* C5H6N2O5 [P-1], at 2 GPa: r2SCAN+D3(BJ) computed min. direct gap 2.807 eV
* HgCd3S4 [Pmm2, orthorhombic]: r2SCAN meta-GGA effective mass of electrons 0.12 m0
* Ni6UGe6 [P6/mmm, hexagonal]: SevenNet-l3i5 (machine-learned potential) (remark: without LO-TO splitting) ω_max(Γ) 306 1/cm
* PtRh2Lu3 [P4/mmm, tetragonal]: HSE06 hybrid DFT (remark: without LO-TO splitting) ω_max(Γ) 153 1/cm